First-principles data

Q: What does GGA-PBEsol give for a neutral N vacancy (site 1 of 3) in hafnium zirconium nitride Hf4ZrN5 (R-3m) (30-atom host supercell)?
A: The average outward relaxation of the first-neighbor shell around the defect is 0.045 Å and the maximum change in position of a host atom is 0.050 Å.

Q: What does optB88-vdW give for lutetium trifluoride (P-3m1)?
A: The computed largest spacing between adjacent energy levels near the Fermi level is 6.843 eV and the computed energy of the lowest unoccupied state relative to the highest occupied state is 6.843 eV.

Task: estimate the PBE+D3(BJ) result for a sheet of ZrSeTe (P-3m1) (3L).
Answer: average nearest-neighbor distance 2.747 Å, vertical distance between the top and bottom atoms 16.11 Å and mean spacing of neighbouring layers 6.340 Å

Task: estimate the PW91 result for Hf2CuAl3 intermetallic (R-3m).
Answer: density of electronic states g(E) within roughly 0.4 eV on either side of the Fermi level 0.683 states/eV per atom

Task: estimate the r²SCAN result for Ge4TeSe3 (R3m) (remark: doubtful: it relaxed to a cell whose proportions differ from the given one's by over 8%).
Answer: C44 28.60 GPa, highest phonon frequency at q = 0 for the cell used in the calculation 188.7 1/cm, energy relative to the composition-weighted average of GeTe and GeSe in their R3m forms 14.92 meV atom⁻¹, Hill-averaged Poisson ratio 0.245, longitudinal acoustic velocity (polycrystalline average) 3.337 km s⁻¹ and S-wave velocity of the polycrystalline material 1.940 km s⁻¹

Q: What does GGA-PBE give for the (010) facet of titanium tantalum silicide TiTaSi4 (P2_1/m) (5.4 Å thick layer)?
A: The density of electronic states g(E) within roughly 0.2 eV on either side of the Fermi level is 0.507 states/eV per atom.

Task: estimate the PBE+D3(BJ) result for a neutral W vacancy in tantalum tungsten molybdenum sulfide TaW2MoS8 (P-6m2) (36-atom host supercell, chemical potentials taken from the elemental phases).
Answer: ΔEf 6.46 eV

Q: What does WC give for a neutral Fe vacancy in FeAl6 (Cmcm) (28-atom cell)?
A: The density of electronic states g(E) within roughly 0.4 eV on either side of the Fermi level is 0.412 states/eV per atom.